DFT results

[HSE] AgLaTi2O6 (space group R32): computed minimum direct band gap = 3.03 eV
[HSE] Sc3C2Cl (space group P6_3/mmc): computed bandgap energy = 1.25 eV
[r2SCAN+rVV10] NaMoO2(IO4) (space group P2_12_12): computed bandgap energy = 3.43 eV
[HSE] YAg2BiSe4 (space group R-3m): computed minimum direct band gap = 1.55 eV